Relaxed structures from a DFT study of Ni at the Σ13 (510)[001] symmetric tilt grain boundary in fcc Cu

They can include metastable forms and reference structures, such as a clean host or a free molecule. Learned potentials proposed many of the starting structures, and made any amorphous part.

A periodic cell (Cu203Ni), relaxed in r2SCAN with the first 36 atoms held:
204
Lattice="10.727 0 0 0 9.1162 0 0 0 24.288" pbc="T T T"
Cu 2.682 0.606 0
Cu 6.257 0.606 0
Cu 9.833 0.606 0
Cu 0.894 4.289 0
Cu 4.47 4.289 0
Cu 8.045 4.289 0
Cu 2.682 6.128 0
Cu 6.257 6.128 0
Cu 9.833 6.128 0
Cu 0.894 7.963 0
Cu 4.47 7.963 0
Cu 8.045 7.963 0
Cu 2.682 2.718 1.156
Cu 6.257 2.718 1.156
Cu 9.833 2.718 1.156
Cu 0.894 0.916 1.518
Cu 4.47 0.916 1.518
Cu 8.045 0.916 1.518
Cu 2.682 8.123 1.769
Cu 6.257 8.123 1.769
Cu 9.833 8.123 1.769
Cu 0.894 6.397 1.901
Cu 4.47 6.397 1.901
Cu 8.045 6.397 1.901
Cu 0.894 6.397 22.387
Cu 4.47 6.397 22.387
Cu 8.045 6.397 22.387
Cu 2.682 8.123 22.519
Cu 6.257 8.123 22.519
Cu 9.833 8.123 22.519
Cu 0.894 0.916 22.77
Cu 4.47 0.916 22.77
Cu 8.045 0.916 22.77
Cu 2.682 2.718 23.132
Cu 6.257 2.718 23.132
Cu 9.833 2.718 23.132
Cu 2.683 4.81 2.248
Cu 6.258 4.81 2.247
Cu 9.833 4.81 2.247
Cu 0.895 3.079 2.747
Cu 4.471 3.079 2.748
Cu 8.046 3.08 2.748
Cu 2.683 1.214 3.155
Cu 6.259 1.215 3.156
Cu 9.834 1.214 3.156
Cu 0.895 8.516 3.488
Cu 4.472 8.516 3.488
Cu 8.047 8.515 3.489
Cu 2.683 6.788 3.81
Cu 6.259 6.788 3.81
Cu 9.834 6.788 3.81
Cu 0.896 5.117 4.114
Cu 4.472 5.118 4.113
Cu 8.047 5.117 4.114
Cu 2.684 3.382 4.453
Cu 6.26 3.383 4.452
Cu 9.835 3.383 4.452
Cu 0.897 1.589 4.83
Cu 4.473 1.588 4.83
Cu 8.048 1.589 4.831
Cu 2.685 8.917 5.213
Cu 6.262 8.916 5.216
Cu 9.836 8.916 5.217
Cu 0.896 7.161 5.593
Cu 4.476 7.161 5.593
Cu 8.05 7.16 5.596
Cu 2.686 5.422 5.925
Cu 6.263 5.423 5.927
Cu 9.836 5.423 5.928
Cu 0.899 3.695 6.225
Cu 4.474 3.695 6.225
Cu 8.05 3.695 6.227
Cu 2.687 1.954 6.56
Cu 6.261 1.957 6.557
Cu 9.839 1.957 6.557
Cu 0.899 0.201 6.934
Cu 4.475 0.201 6.933
Cu 8.051 0.201 6.936
Cu 2.687 7.532 7.312
Cu 6.264 7.528 7.324
Cu 9.838 7.528 7.324
Cu 0.899 5.736 7.695
Cu 4.477 5.736 7.696
Cu 8.051 5.735 7.708
Cu 2.688 4.003 8.039
Cu 6.261 4 8.037
Cu 9.842 4 8.037
Cu 0.905 2.329 8.341
Cu 4.474 2.329 8.341
Cu 8.053 2.329 8.339
Cu 2.689 0.588 8.668
Cu 6.264 0.6 8.662
Cu 9.841 0.6 8.662
Cu 0.907 7.906 8.994
Cu 4.473 7.906 8.993
Cu 8.053 7.903 8.997
Cu 6.252 6.033 9.413
Cu 9.852 6.033 9.412
Cu 2.689 6.062 9.381
Cu 0.912 4.31 9.907
Cu 4.467 4.309 9.907
Cu 8.053 4.302 9.904
Cu 2.69 2.71 10.245
Cu 6.258 2.715 10.242
Cu 9.85 2.715 10.242
Cu 0.911 0.98 10.377
Cu 4.47 0.981 10.377
Cu 8.054 0.996 10.38
Ni 2.691 8.213 10.629
Cu 6.263 8.197 10.632
Cu 9.845 8.195 10.632
Cu 0.941 6.411 10.986
Cu 4.437 6.411 10.986
Cu 8.052 6.398 10.984
Cu 2.69 1.137 12.144
Cu 6.263 1.148 12.144
Cu 9.845 1.148 12.144
Cu 0.907 2.98 12.144
Cu 4.474 2.98 12.144
Cu 8.054 2.987 12.145
Cu 6.254 4.827 12.088
Cu 9.851 4.828 12.091
Cu 0.911 8.504 12.144
Cu 4.472 8.504 12.144
Cu 8.054 8.507 12.145
Cu 2.689 4.821 12.165
Cu 0.893 6.393 13.296
Cu 4.49 6.393 13.296
Cu 8.054 6.389 13.294
Cu 2.692 8.188 13.66
Cu 6.267 8.198 13.66
Cu 9.842 8.197 13.66
Cu 0.903 0.987 13.913
Cu 4.478 0.988 13.913
Cu 8.054 0.992 13.912
Cu 2.691 2.715 14.042
Cu 6.266 2.717 14.042
Cu 9.843 2.718 14.042
Cu 0.904 4.303 14.387
Cu 4.48 4.303 14.387
Cu 8.055 4.303 14.391
Cu 2.691 6.03 14.884
Cu 6.269 6.035 14.893
Cu 9.839 6.035 14.892
Cu 0.902 7.899 15.296
Cu 4.479 7.899 15.296
Cu 8.054 7.898 15.296
Cu 2.689 0.596 15.629
Cu 6.265 0.598 15.629
Cu 9.841 0.598 15.629
Cu 0.901 2.326 15.951
Cu 4.476 2.326 15.95
Cu 8.053 2.326 15.952
Cu 2.69 3.995 16.256
Cu 6.265 3.995 16.255
Cu 9.841 3.995 16.255
Cu 0.901 5.732 16.591
Cu 4.476 5.731 16.592
Cu 8.053 5.732 16.595
Cu 2.689 7.525 16.966
Cu 6.264 7.527 16.97
Cu 9.841 7.527 16.969
Cu 0.9 0.199 17.356
Cu 4.476 0.199 17.355
Cu 8.051 0.199 17.355
Cu 2.687 1.952 17.735
Cu 6.262 1.952 17.735
Cu 9.838 1.952 17.735
Cu 0.899 3.691 18.067
Cu 4.474 3.691 18.067
Cu 8.05 3.691 18.068
Cu 2.686 5.421 18.363
Cu 6.262 5.421 18.362
Cu 9.839 5.421 18.362
Cu 0.899 7.159 18.694
Cu 4.473 7.159 18.694
Cu 8.05 7.16 18.696
Cu 2.685 8.912 19.074
Cu 6.261 8.913 19.075
Cu 9.836 8.913 19.075
Cu 0.896 1.586 19.462
Cu 4.472 1.586 19.462
Cu 8.048 1.585 19.462
Cu 2.684 3.38 19.837
Cu 6.26 3.38 19.837
Cu 9.836 3.381 19.837
Cu 0.896 5.117 20.175
Cu 4.471 5.117 20.175
Cu 8.047 5.117 20.175
Cu 2.684 6.785 20.48
Cu 6.259 6.786 20.479
Cu 9.836 6.786 20.479
Cu 0.896 8.514 20.8
Cu 4.471 8.514 20.8
Cu 8.047 8.514 20.802
Cu 2.683 1.212 21.133
Cu 6.258 1.213 21.134
Cu 9.834 1.213 21.134
Cu 0.894 3.079 21.54
Cu 4.47 3.079 21.54
Cu 8.046 3.079 21.54
Cu 2.681 4.809 22.043
Cu 6.256 4.809 22.043
Cu 9.832 4.809 22.043

A periodic cell (Cu203Ni), relaxed in r2SCAN with the first 36 atoms held:
204
Lattice="10.727 0 0 0 9.1162 0 0 0 24.288" pbc="T T T"
Cu 2.682 0.606 0
Cu 6.257 0.606 0
Cu 9.833 0.606 0
Cu 0.894 4.289 0
Cu 4.47 4.289 0
Cu 8.045 4.289 0
Cu 2.682 6.128 0
Cu 6.257 6.128 0
Cu 9.833 6.128 0
Cu 0.894 7.963 0
Cu 4.47 7.963 0
Cu 8.045 7.963 0
Cu 2.682 2.718 1.156
Cu 6.257 2.718 1.156
Cu 9.833 2.718 1.156
Cu 0.894 0.916 1.518
Cu 4.47 0.916 1.518
Cu 8.045 0.916 1.518
Cu 2.682 8.123 1.769
Cu 6.257 8.123 1.769
Cu 9.833 8.123 1.769
Cu 0.894 6.397 1.901
Cu 4.47 6.397 1.901
Cu 8.045 6.397 1.901
Cu 0.894 6.397 22.387
Cu 4.47 6.397 22.387
Cu 8.045 6.397 22.387
Cu 2.682 8.123 22.519
Cu 6.257 8.123 22.519
Cu 9.833 8.123 22.519
Cu 0.894 0.916 22.77
Cu 4.47 0.916 22.77
Cu 8.045 0.916 22.77
Cu 2.682 2.718 23.132
Cu 6.257 2.718 23.132
Cu 9.833 2.718 23.132
Cu 2.682 4.81 2.246
Cu 6.258 4.81 2.248
Cu 9.834 4.81 2.247
Cu 0.895 3.08 2.746
Cu 4.471 3.079 2.747
Cu 8.046 3.079 2.748
Cu 2.683 1.213 3.156
Cu 6.258 1.214 3.155
Cu 9.834 1.214 3.155
Cu 0.896 8.515 3.488
Cu 4.471 8.515 3.489
Cu 8.047 8.515 3.489
Cu 2.683 6.788 3.81
Cu 6.258 6.788 3.81
Cu 9.835 6.788 3.811
Cu 0.896 5.118 4.114
Cu 4.471 5.117 4.114
Cu 8.047 5.118 4.114
Cu 2.684 3.381 4.451
Cu 6.259 3.383 4.452
Cu 9.836 3.383 4.451
Cu 0.898 1.588 4.829
Cu 4.472 1.588 4.829
Cu 8.048 1.588 4.829
Cu 2.685 8.913 5.22
Cu 6.26 8.915 5.215
Cu 9.838 8.915 5.215
Cu 0.9 7.16 5.595
Cu 4.472 7.16 5.594
Cu 8.049 7.16 5.595
Cu 2.686 5.421 5.924
Cu 6.26 5.423 5.927
Cu 9.839 5.423 5.927
Cu 0.9 3.695 6.225
Cu 4.472 3.696 6.225
Cu 8.05 3.695 6.223
Cu 2.686 1.958 6.557
Cu 6.261 1.956 6.554
Cu 9.839 1.957 6.554
Cu 0.9 0.2 6.933
Cu 4.473 0.2 6.934
Cu 8.05 0.201 6.933
Cu 2.688 7.517 7.33
Cu 6.262 7.527 7.321
Cu 9.839 7.527 7.321
Cu 0.906 5.735 7.703
Cu 4.469 5.736 7.703
Cu 8.051 5.733 7.699
Cu 2.689 4.011 8.04
Cu 6.261 3.998 8.034
Cu 9.842 3.998 8.034
Cu 0.905 2.329 8.338
Cu 4.473 2.328 8.338
Cu 8.053 2.329 8.336
Cu 2.688 0.596 8.659
Cu 6.263 0.6 8.659
Cu 9.842 0.601 8.659
Cu 0.906 7.895 8.99
Cu 4.471 7.895 8.99
Cu 8.053 7.904 8.993
Ni 2.687 6.045 9.398
Cu 6.264 6.035 9.4
Cu 9.839 6.033 9.4
Cu 0.92 4.315 9.892
Cu 4.459 4.316 9.891
Cu 8.052 4.302 9.901
Cu 2.69 2.71 10.239
Cu 6.255 2.723 10.243
Cu 9.851 2.724 10.243
Cu 0.904 0.988 10.377
Cu 4.477 0.987 10.376
Cu 8.054 0.999 10.377
Cu 2.689 8.186 10.627
Cu 6.264 8.199 10.628
Cu 9.844 8.199 10.627
Cu 0.908 6.404 10.976
Cu 4.469 6.404 10.976
Cu 8.053 6.397 10.986
Cu 2.689 4.828 12.012
Cu 2.691 1.148 12.144
Cu 6.264 1.152 12.144
Cu 9.844 1.152 12.144
Cu 0.906 2.989 12.143
Cu 4.475 2.989 12.144
Cu 8.054 2.987 12.142
Cu 6.265 4.829 12.133
Cu 9.841 4.829 12.137
Cu 0.905 8.505 12.147
Cu 4.476 8.505 12.147
Cu 8.054 8.51 12.143
Cu 0.916 6.387 13.29
Cu 4.467 6.386 13.29
Cu 8.054 6.395 13.297
Cu 2.692 8.198 13.666
Cu 6.265 8.194 13.658
Cu 9.844 8.194 13.658
Cu 0.903 0.991 13.913
Cu 4.478 0.991 13.913
Cu 8.054 0.993 13.911
Cu 2.691 2.72 14.041
Cu 6.266 2.72 14.042
Cu 9.844 2.721 14.041
Cu 0.906 4.303 14.393
Cu 4.478 4.304 14.394
Cu 8.056 4.305 14.388
Cu 2.691 6.036 14.898
Cu 6.261 6.032 14.884
Cu 9.847 6.032 14.884
Cu 0.902 7.897 15.294
Cu 4.479 7.897 15.294
Cu 8.054 7.9 15.293
Cu 2.689 0.6 15.631
Cu 6.265 0.598 15.627
Cu 9.841 0.598 15.627
Cu 0.901 2.326 15.953
Cu 4.477 2.326 15.953
Cu 8.053 2.327 15.95
Cu 2.689 3.995 16.257
Cu 6.266 3.996 16.256
Cu 9.841 3.996 16.256
Cu 0.9 5.732 16.596
Cu 4.478 5.732 16.596
Cu 8.052 5.733 16.589
Cu 2.689 7.528 16.97
Cu 6.265 7.526 16.966
Cu 9.84 7.526 16.965
Cu 0.899 0.199 17.355
Cu 4.476 0.199 17.355
Cu 8.051 0.199 17.354
Cu 2.687 1.953 17.737
Cu 6.263 1.952 17.735
Cu 9.838 1.952 17.735
Cu 0.898 3.691 18.069
Cu 4.474 3.691 18.069
Cu 8.05 3.692 18.067
Cu 2.687 5.422 18.364
Cu 6.264 5.421 18.363
Cu 9.837 5.421 18.363
Cu 0.897 7.16 18.695
Cu 4.475 7.16 18.695
Cu 8.05 7.16 18.693
Cu 2.685 8.913 19.075
Cu 6.262 8.912 19.073
Cu 9.836 8.912 19.073
Cu 0.896 1.585 19.462
Cu 4.472 1.585 19.462
Cu 8.048 1.585 19.461
Cu 2.684 3.381 19.838
Cu 6.26 3.38 19.837
Cu 9.835 3.38 19.837
Cu 0.895 5.117 20.176
Cu 4.472 5.117 20.176
Cu 8.047 5.117 20.176
Cu 2.684 6.786 20.479
Cu 6.26 6.786 20.479
Cu 9.835 6.786 20.479
Cu 0.895 8.514 20.801
Cu 4.472 8.514 20.801
Cu 8.047 8.514 20.801
Cu 2.683 1.213 21.134
Cu 6.259 1.212 21.133
Cu 9.834 1.212 21.134
Cu 0.894 3.078 21.54
Cu 4.47 3.078 21.54
Cu 8.046 3.078 21.54
Cu 2.681 4.81 22.044
Cu 6.257 4.809 22.043
Cu 9.832 4.809 22.043

A periodic cell (Cu203Ni), relaxed in r2SCAN with the first 36 atoms held:
204
Lattice="10.727 0 0 0 9.1162 0 0 0 24.288" pbc="T T T"
Cu 2.682 0.606 0
Cu 6.257 0.606 0
Cu 9.833 0.606 0
Cu 0.894 4.289 0
Cu 4.47 4.289 0
Cu 8.045 4.289 0
Cu 2.682 6.128 0
Cu 6.257 6.128 0
Cu 9.833 6.128 0
Cu 0.894 7.963 0
Cu 4.47 7.963 0
Cu 8.045 7.963 0
Cu 2.682 2.718 1.156
Cu 6.257 2.718 1.156
Cu 9.833 2.718 1.156
Cu 0.894 0.916 1.518
Cu 4.47 0.916 1.518
Cu 8.045 0.916 1.518
Cu 2.682 8.123 1.769
Cu 6.257 8.123 1.769
Cu 9.833 8.123 1.769
Cu 0.894 6.397 1.901
Cu 4.47 6.397 1.901
Cu 8.045 6.397 1.901
Cu 0.894 6.397 22.387
Cu 4.47 6.397 22.387
Cu 8.045 6.397 22.387
Cu 2.682 8.123 22.519
Cu 6.257 8.123 22.519
Cu 9.833 8.123 22.519
Cu 0.894 0.916 22.77
Cu 4.47 0.916 22.77
Cu 8.045 0.916 22.77
Cu 2.682 2.718 23.132
Cu 6.257 2.718 23.132
Cu 9.833 2.718 23.132
Cu 2.683 4.81 2.247
Cu 6.258 4.81 2.247
Cu 9.834 4.81 2.247
Cu 0.895 3.078 2.748
Cu 4.471 3.079 2.748
Cu 8.046 3.079 2.748
Cu 2.683 1.214 3.154
Cu 6.258 1.214 3.156
Cu 9.834 1.214 3.154
Cu 0.895 8.515 3.488
Cu 4.472 8.515 3.489
Cu 8.046 8.515 3.488
Cu 2.683 6.787 3.81
Cu 6.259 6.787 3.811
Cu 9.835 6.787 3.81
Cu 0.896 5.117 4.113
Cu 4.472 5.116 4.114
Cu 8.047 5.116 4.114
Cu 2.684 3.381 4.452
Cu 6.26 3.382 4.452
Cu 9.836 3.381 4.452
Cu 0.897 1.586 4.829
Cu 4.472 1.587 4.83
Cu 8.049 1.587 4.83
Cu 2.686 8.915 5.215
Cu 6.261 8.915 5.216
Cu 9.836 8.915 5.215
Cu 0.898 7.159 5.593
Cu 4.473 7.159 5.595
Cu 8.05 7.159 5.594
Cu 2.686 5.42 5.926
Cu 6.262 5.421 5.927
Cu 9.838 5.42 5.926
Cu 0.898 3.693 6.225
Cu 4.473 3.693 6.225
Cu 8.051 3.693 6.225
Cu 2.685 1.955 6.557
Cu 6.262 1.955 6.556
Cu 9.839 1.955 6.557
Cu 0.899 0.198 6.934
Cu 4.474 0.199 6.935
Cu 8.052 0.199 6.935
Cu 2.686 7.527 7.319
Cu 6.264 7.527 7.321
Cu 9.84 7.527 7.319
Cu 0.9 5.733 7.698
Cu 4.474 5.733 7.7
Cu 8.053 5.733 7.7
Cu 2.687 3.998 8.039
Cu 6.264 3.996 8.036
Cu 9.841 3.999 8.039
Cu 0.901 2.326 8.343
Cu 4.476 2.326 8.339
Cu 8.055 2.326 8.34
Cu 2.688 0.597 8.662
Cu 6.265 0.6 8.661
Cu 9.841 0.597 8.663
Cu 0.901 7.902 8.996
Cu 4.475 7.902 8.995
Cu 8.056 7.902 8.996
Cu 2.687 6.039 9.404
Cu 6.265 6.034 9.399
Cu 9.842 6.039 9.404
Cu 0.902 4.31 9.908
Cu 4.474 4.301 9.903
Cu 8.057 4.302 9.904
Cu 2.684 2.713 10.248
Cu 6.266 2.718 10.246
Cu 9.847 2.713 10.248
Cu 0.903 0.979 10.383
Cu 4.477 0.992 10.381
Cu 8.055 0.992 10.381
Cu 2.688 8.199 10.641
Cu 6.266 8.198 10.628
Cu 9.845 8.199 10.642
Cu 0.901 6.412 10.991
Cu 4.48 6.394 10.989
Cu 8.051 6.395 10.989
Cu 2.679 1.135 12.148
Cu 9.854 1.134 12.148
Cu 6.267 1.15 12.147
Cu 0.903 2.977 12.145
Cu 4.471 2.977 12.146
Cu 8.062 2.976 12.145
Cu 2.683 4.82 12.131
Cu 6.267 4.814 12.139
Cu 9.846 4.821 12.134
Ni 0.904 8.504 12.149
Cu 4.483 8.506 12.148
Cu 8.05 8.505 12.148
Cu 0.904 6.409 13.297
Cu 4.479 6.393 13.3
Cu 8.054 6.394 13.3
Cu 2.688 8.198 13.655
Cu 6.267 8.197 13.667
Cu 9.846 8.197 13.655
Cu 0.903 0.98 13.911
Cu 4.478 0.992 13.913
Cu 8.055 0.993 13.914
Cu 2.686 2.715 14.042
Cu 6.267 2.72 14.043
Cu 9.848 2.716 14.041
Cu 0.905 4.31 14.383
Cu 4.476 4.303 14.387
Cu 8.059 4.303 14.387
Cu 2.689 6.039 14.889
Cu 6.266 6.033 14.892
Cu 9.845 6.038 14.888
Cu 0.903 7.902 15.295
Cu 4.476 7.902 15.296
Cu 8.056 7.902 15.296
Cu 2.689 0.598 15.629
Cu 6.265 0.601 15.63
Cu 9.842 0.598 15.629
Cu 0.902 2.327 15.948
Cu 4.476 2.328 15.952
Cu 8.055 2.328 15.952
Cu 2.688 3.997 16.253
Cu 6.265 3.996 16.255
Cu 9.843 3.997 16.253
Cu 0.901 5.734 16.593
Cu 4.475 5.734 16.591
Cu 8.054 5.733 16.591
Cu 2.688 7.528 16.97
Cu 6.265 7.528 16.968
Cu 9.842 7.528 16.969
Cu 0.9 0.199 17.356
Cu 4.475 0.201 17.355
Cu 8.052 0.2 17.355
Cu 2.686 1.954 17.734
Cu 6.263 1.954 17.735
Cu 9.839 1.954 17.734
Cu 0.899 3.693 18.067
Cu 4.474 3.693 18.067
Cu 8.051 3.693 18.067
Cu 2.687 5.421 18.363
Cu 6.263 5.422 18.36
Cu 9.838 5.421 18.362
Cu 0.898 7.16 18.697
Cu 4.474 7.16 18.695
Cu 8.05 7.16 18.695
Cu 2.686 8.914 19.076
Cu 6.261 8.913 19.073
Cu 9.836 8.914 19.075
Cu 0.896 1.586 19.462
Cu 4.472 1.587 19.461
Cu 8.048 1.587 19.461
Cu 2.684 3.38 19.837
Cu 6.26 3.382 19.837
Cu 9.836 3.38 19.837
Cu 0.896 5.117 20.176
Cu 4.472 5.117 20.175
Cu 8.047 5.117 20.175
Cu 2.684 6.786 20.479
Cu 6.26 6.786 20.479
Cu 9.835 6.786 20.479
Cu 0.896 8.515 20.802
Cu 4.472 8.514 20.801
Cu 8.046 8.515 20.801
Cu 2.683 1.213 21.134
Cu 6.259 1.213 21.133
Cu 9.834 1.213 21.134
Cu 0.894 3.079 21.54
Cu 4.47 3.079 21.54
Cu 8.046 3.079 21.54
Cu 2.681 4.809 22.043
Cu 6.257 4.809 22.043
Cu 9.832 4.809 22.043

A periodic cell (Cu203Ni), relaxed in r2SCAN with the first 36 atoms held:
204
Lattice="10.727 0 0 0 9.1162 0 0 0 24.288" pbc="T T T"
Cu 2.682 0.606 0
Cu 6.257 0.606 0
Cu 9.833 0.606 0
Cu 0.894 4.289 0
Cu 4.47 4.289 0
Cu 8.045 4.289 0
Cu 2.682 6.128 0
Cu 6.257 6.128 0
Cu 9.833 6.128 0
Cu 0.894 7.963 0
Cu 4.47 7.963 0
Cu 8.045 7.963 0
Cu 2.682 2.718 1.156
Cu 6.257 2.718 1.156
Cu 9.833 2.718 1.156
Cu 0.894 0.916 1.518
Cu 4.47 0.916 1.518
Cu 8.045 0.916 1.518
Cu 2.682 8.123 1.769
Cu 6.257 8.123 1.769
Cu 9.833 8.123 1.769
Cu 0.894 6.397 1.901
Cu 4.47 6.397 1.901
Cu 8.045 6.397 1.901
Cu 0.894 6.397 22.387
Cu 4.47 6.397 22.387
Cu 8.045 6.397 22.387
Cu 2.682 8.123 22.519
Cu 6.257 8.123 22.519
Cu 9.833 8.123 22.519
Cu 0.894 0.916 22.77
Cu 4.47 0.916 22.77
Cu 8.045 0.916 22.77
Cu 2.682 2.718 23.132
Cu 6.257 2.718 23.132
Cu 9.833 2.718 23.132
Cu 2.682 4.81 2.247
Cu 6.258 4.81 2.247
Cu 9.833 4.81 2.247
Cu 0.895 3.079 2.748
Cu 4.471 3.079 2.748
Cu 8.046 3.079 2.748
Cu 2.683 1.213 3.156
Cu 6.258 1.213 3.156
Cu 9.834 1.213 3.155
Cu 0.895 8.515 3.489
Cu 4.471 8.515 3.489
Cu 8.047 8.515 3.489
Cu 2.683 6.788 3.811
Cu 6.259 6.787 3.811
Cu 9.834 6.787 3.811
Cu 0.896 5.117 4.114
Cu 4.472 5.117 4.114
Cu 8.047 5.117 4.114
Cu 2.684 3.381 4.452
Cu 6.26 3.382 4.453
Cu 9.835 3.382 4.453
Cu 0.897 1.587 4.83
Cu 4.472 1.587 4.83
Cu 8.048 1.587 4.83
Cu 2.685 8.914 5.217
Cu 6.261 8.914 5.217
Cu 9.836 8.914 5.217
Cu 0.897 7.159 5.595
Cu 4.474 7.159 5.595
Cu 8.049 7.159 5.597
Cu 2.686 5.421 5.927
Cu 6.262 5.421 5.927
Cu 9.837 5.421 5.927
Cu 0.898 3.693 6.225
Cu 4.474 3.693 6.226
Cu 8.05 3.694 6.227
Cu 2.686 1.955 6.556
Cu 6.262 1.955 6.556
Cu 9.838 1.955 6.556
Cu 0.899 0.199 6.936
Cu 4.475 0.199 6.936
Cu 8.05 0.199 6.937
Cu 2.687 7.526 7.324
Cu 6.263 7.526 7.324
Cu 9.839 7.526 7.323
Cu 0.901 5.731 7.7
Cu 4.474 5.732 7.7
Cu 8.051 5.733 7.705
Cu 2.688 3.996 8.038
Cu 6.261 3.998 8.039
Cu 9.841 3.998 8.039
Cu 0.902 2.328 8.34
Cu 4.476 2.327 8.34
Cu 8.053 2.328 8.339
Cu 2.689 0.601 8.663
Cu 6.264 0.599 8.663
Cu 9.841 0.6 8.663
Cu 0.901 7.899 8.996
Cu 4.477 7.899 8.996
Cu 8.053 7.9 8.997
Cu 2.688 6.029 9.406
Cu 6.256 6.033 9.41
Cu 9.847 6.033 9.41
Cu 0.908 4.303 9.912
Cu 4.471 4.304 9.912
Cu 8.053 4.303 9.903
Cu 6.263 2.718 10.247
Cu 9.844 2.719 10.247
Cu 2.69 2.725 10.259
Cu 0.904 0.993 10.381
Cu 4.476 0.993 10.38
Cu 8.054 0.994 10.381
Cu 2.69 8.199 10.631
Cu 6.264 8.194 10.633
Cu 9.844 8.195 10.633
Cu 0.922 6.391 10.997
Cu 4.456 6.391 10.997
Cu 8.053 6.395 10.99
Cu 2.691 1.147 12.148
Cu 6.263 1.152 12.147
Cu 9.846 1.152 12.147
Cu 0.917 2.997 12.144
Cu 4.466 2.997 12.144
Cu 8.053 2.986 12.145
Cu 6.26 4.826 12.133
Cu 9.845 4.823 12.134
Cu 0.903 8.508 12.148
Cu 4.478 8.508 12.148
Cu 8.055 8.508 12.147
Ni 2.69 4.839 12.183
Cu 0.911 6.396 13.297
Cu 4.47 6.397 13.297
Cu 8.055 6.396 13.3
Cu 2.691 8.198 13.665
Cu 6.266 8.196 13.663
Cu 9.843 8.197 13.664
Cu 0.904 0.993 13.914
Cu 4.478 0.992 13.914
Cu 8.055 0.995 13.913
Cu 2.692 2.728 14.031
Cu 6.264 2.721 14.042
Cu 9.845 2.721 14.042
Cu 0.911 4.306 14.373
Cu 4.474 4.306 14.372
Cu 8.055 4.305 14.387
Cu 2.691 6.026 14.877
Cu 6.262 6.034 14.886
Cu 9.845 6.034 14.887
Cu 0.902 7.901 15.297
Cu 4.479 7.901 15.297
Cu 8.054 7.901 15.297
Cu 2.689 0.604 15.628
Cu 6.265 0.602 15.63
Cu 9.841 0.603 15.63
Cu 0.902 2.331 15.95
Cu 4.476 2.331 15.95
Cu 8.052 2.33 15.952
Cu 2.69 3.996 16.253
Cu 6.262 3.998 16.252
Cu 9.844 3.998 16.252
Cu 0.904 5.732 16.589
Cu 4.474 5.732 16.59
Cu 8.052 5.733 16.59
Cu 2.689 7.526 16.963
Cu 6.264 7.527 16.967
Cu 9.841 7.527 16.967
Cu 0.9 0.202 17.355
Cu 4.475 0.201 17.355
Cu 8.051 0.201 17.355
Cu 2.687 1.955 17.734
Cu 6.262 1.955 17.736
Cu 9.838 1.955 17.736
Cu 0.899 3.693 18.066
Cu 4.474 3.693 18.066
Cu 8.05 3.694 18.066
Cu 2.687 5.422 18.361
Cu 6.262 5.422 18.361
Cu 9.838 5.422 18.361
Cu 0.899 7.16 18.693
Cu 4.474 7.16 18.693
Cu 8.05 7.16 18.693
Cu 2.685 8.914 19.072
Cu 6.261 8.914 19.074
Cu 9.837 8.914 19.074
Cu 0.897 1.587 19.462
Cu 4.472 1.587 19.461
Cu 8.048 1.587 19.462
Cu 2.684 3.381 19.837
Cu 6.26 3.382 19.836
Cu 9.836 3.382 19.836
Cu 0.896 5.118 20.174
Cu 4.471 5.118 20.175
Cu 8.047 5.118 20.174
Cu 2.684 6.787 20.477
Cu 6.26 6.787 20.478
Cu 9.835 6.787 20.478
Cu 0.896 8.515 20.8
Cu 4.471 8.515 20.8
Cu 8.047 8.515 20.801
Cu 2.683 1.213 21.133
Cu 6.258 1.213 21.134
Cu 9.834 1.213 21.134
Cu 0.895 3.079 21.54
Cu 4.47 3.079 21.54
Cu 8.046 3.079 21.539
Cu 2.681 4.81 22.042
Cu 6.257 4.809 22.043
Cu 9.832 4.81 22.043
